compound  symmetry  method  result
Sr5Rh3  P63/mcm  DFT-r2SCAN  unscreened Drude plasma energy 2.25 eV; minimum unscreened ħω_p over polarizations 1.52 eV; lowest plasmon frequency 5.83 eV; Q_LSP (−ε′/ε″) at 633 nm 0.04; solar absorptance of an opaque sample 47 %; visible transmittance T_vis at a film thickness of 10 nm 35 %
ZrNi5Al2  I4/mmm, #139  DFT-r2SCAN  optical absorption per unit volume of a small spherical particle in water between 400 and 700 nm 12 μm²/μm³; optical absorption per unit volume of a small spherical particle in water between 700 and 1350 nm 4.4 μm²/μm³
NaHgAs  Fddd, #70  r2SCAN + SOC  magnitude of the valence-band spin splitting 0.00 meV; linear spin-splitting coefficient for holes 0.00 eV Å; magnitude of the conduction-band spin splitting 0.00 meV; k-linear conduction-band spin-splitting coefficient 0.00 eV Å
LaTiTeO6  P-31c, #163  DFT-r2SCAN  volume 13.9 Å^3/atom
CaScTiPt2  I-4m2, #119  DFT-r2SCAN  elastic tensor component C11 136 GPa; elastic tensor component C12 90.9 GPa; elastic tensor component C13 89.6 GPa; elastic tensor component C33 149 GPa; elastic tensor component C44 28.3 GPa; elastic tensor component C66 45.0 GPa
Y2Rh3Au  R-3m, #166  DFT-r2SCAN  EFG Vzz (Y) -0.69 ×10²¹ V/m²; EFG asymmetry parameter η at the Y site 0.00; EFG Vzz (Rh) -6.74 ×10²¹ V/m²; EFG asymmetry parameter η at the Rh site 0.03
Nb2VTe4Se2  P3m1, #156  r2SCAN+rVV10  first-neighbor distance r(V–Se) 2.57 Å; first-neighbor distance r(Nb–Te) 2.79 Å
CaRuO4  I4_1/amd, #141  DFT-r2SCAN  number of electrons in occupied 4d states per Ru atom 5.4; band center ε_4d − E_VBM of occupied Ru states -5.84 eV; number of electrons in occupied 2p states per O atom 4.8; band center ε_2p − E_VBM of occupied O states -3.93 eV
Sc3Ga5O12  Ia-3d, #230  DFT-r2SCAN  hydrostatic pressure coefficient of the energy gap 24.9 meV/GPa; calculated V(dE_g/dV) -4.54 eV; calculated V(∂Eg^dir/∂V) -4.54 eV; bulk modulus B 182 GPa
Ag2HgSiS4  I-42m, #121  DFT-r2SCAN  hydrostatic pressure coefficient of the energy gap 43.9 meV/GPa; calculated V(dE_g/dV) -2.77 eV; calculated V(∂Eg^dir/∂V) -2.40 eV; bulk modulus B 63.0 GPa
CaScAu4  P4/mmm  DFT-r2SCAN  average volume of calcium atoms by Bader partitioning 12.2 Å^3; average volume of scandium atoms by Bader partitioning 10.6 Å^3; average volume of gold atoms by Bader partitioning 23.8 Å^3
C7H8KNO3  P2_1/c, #14  r2SCAN+rVV10  Pugh ratio (K/G) 2.19; longitudinal speed of sound 4.03 km s⁻¹; shear wave velocity 2.14 km s⁻¹; average elastic wave velocity vm 2.39 km s⁻¹; Debye temperature θD 333 K; κph,min 1.0 W m-1 K-1
Zr6ZnIn5  Cmmm  DFT-r2SCAN  mean imaginary dielectric constant ε₂ due to interband transitions at wavelengths of 800 to 2500 nm 23
ZnCrSiO5  P-1, #2  r2SCAN+U  average Bader charge of Zn 1.41 e; average Bader charge of Cr 2.15 e; average Bader charge of Si 3.31 e; average Bader charge of O -1.38 e
Ti3Nb2Zn3  Immm, #71  DFT-r2SCAN  bulk elastic modulus 127 GPa
Sr3Al4Ge2  P-62m, #189  DFT-r2SCAN  reflectivity (450 nm) 55 %; reflectivity (550 nm) 58 %; reflectivity (633 nm) 57 %; reflectivity (650 nm) 56 %